r²SCAN run on monoclinic tungstic oxide (P2_1/c), Mo substituting for W (remark: the spin is unsure) finished: unpaired electrons (charge +2) = 0.0, unpaired electrons (charge 0) = 0.0, unpaired electrons (charge -1) = 1
PBE0-D3(BJ)//ωB97X-D3(BJ) run on PCl⁺ + F + 2e⁻ channel in electron ionization of gaseous PFCl (remark: not checked against measurements) finished: thermochemical threshold energy at 0 K = 14.02 eV
LAK on r2SCAN geometries run on amorphous indium gallium zinc oxide with an atomic ratio of In:Ga:Zn = 3:1:1, O atom (bonded to 4 In; 3.71 Å from the defect) at interstitial H (charge +1; as a hydroxyl; nearest metals In at 2.4 Å, In at 2.8 Å, Zn at 2.8 Å, In at 2.8 Å and In at 2.9 Å) (remark: such values missed their lab check; a learned potential made the glass) finished: quadrupole coupling C_Q of ¹⁷O = 2.59 MHz
r2SCAN-D4/SMD//B3LYP-D4 run on aqueous cleavage of the Si-Si bond of Si(OSiH3)2(SiH3)-SiH3 (a cluster model of silicon under its native oxide) by F⁻, extra explicit waters: 3, etchant: 1 M, mechanism: associative (remark: this method missed its lab check; the change with temperature is unreliable; rough, as its top isn't a saddle) finished: log10 of the Eyring rate per bond in s⁻¹ (80 °C, 1 mol/L of etchant) = 0.9
harmonic transition-state theory on rev-vdW-DF2 run on cyclo[C(CH2CH3)CCHCHCH]_ads → cyclo[C(CHCH3)CCHCHCH]_ads + H_ads at the ruthenium (10-15) surface (remark: this method missed its lab check on barriers) finished: log10 of the forward rate constant in s⁻¹ (200 °C) = 9.3, log10 of the forward rate constant in s⁻¹ (300 °C) = 9.9, log10 of the forward rate constant in s⁻¹ (400 °C) = 10.4, log10 of the backward rate constant in s⁻¹ (300 °C, per site at unit coverages) = 6.1
PBE0-D3(BJ) on r2SCAN+rVV10 geometries run on phosphosilicate glass with one P to eight Si (modelled as Si32P4O74), reaction Si-O + H2O → Si-OH + H-O of one molecule with one Si-O bond, at one 1.63 Å bond picked for a low transition state, with the attacked Si bonded to 4 O, and the leaving O to 2 Si at an angle of 126° to the bond (remark: not checked against measurements; the glass is a bond-switching model) finished: energy of the molecule beside the bond before it reacts (relative to the free gas and the empty glass) = -0.34 eV
r2SCAN with spin–orbit coupling + Boltzmann transport with a constant relaxation time run on rhombohedral Pd2Y3 (R-3), geometry optimized at the r²SCAN level (remark: the same calculation in r2SCAN missed its lab check on Hall coefficients for a constant mean free path; a lower, magnetic state may exist) finished: ordinary weak-field Hall coefficient at 295 K (negative if electron-like) (field along a) = -3.28 ×10⁻¹⁰ m³/C, ordinary weak-field Hall coefficient at 295 K (negative if electron-like) (field along c) = 0.693 ×10⁻¹⁰ m³/C, ordinary weak-field Hall coefficient at 295 K (negative if electron-like) (averaged over directions) = -1.96 ×10⁻¹⁰ m³/C
LDA on r2SCAN+rVV10 geometries run on freestanding (100)-oriented rutile TiO2 (P42/mnm) film 10 cation layers thick, unpassivated (remark: not checked against measurements) finished: surface energy (mean of both faces) = 1.08 J/m2, magnitude of the difference between its faces' vacuum levels = 0.03 eV
harmonic transition-state theory on rev-vdW-DF2 run on CH3C(CH3)OH* → CH3C(CH3)O* + H* on Mo(110) (remark: this method missed its lab check on barriers) finished: log10 of the forward rate constant in s⁻¹ (200 °C) = 9.0, log10 of the forward rate constant in s⁻¹ (300 °C) = 9.7, log10 of the forward rate constant in s⁻¹ (400 °C) = 10.2, log10 of the backward rate constant in s⁻¹ (300 °C, per site at unit coverages) = -3.3
PBE0-D3(BJ)//ωB97X-D3(BJ) run on reactant complex of the gas-phase abstraction Ir(EtCp)(cod) + H → Ir(cyclo[C(CHCH3)CHCHCHCH])(cod) + H2, doublet; cod: 1,5-cyclooctadiene (remark: not checked against measurements) finished: enthalpy at 298 K relative to the separated reactants = -1.2 kJ/mol
PBE0-D3(BJ)//ωB97X-D3(BJ) run on MoO2F⁺ + F + 2e⁻ channel in electron ionization of gaseous MoO2F2 (remark: not checked against measurements) finished: thermochemical threshold energy at 0 K = 15.14 eV
HSE06 on r2SCAN+rVV10 geometries run on monoclinic (P21/c) Hf0.5Zr0.5O2 with Ca on 9.38% of the cation sites and compensating vacancies on 4.69% of the O sites, stress-free, one quasi-random Zr15Hf14Ca3O61 cell (remark: not checked against measurements; a more distorted form of the stress-free polar phase is lower) finished: energy relative to the polar Pca21 phase = -67.3 meV per formula unit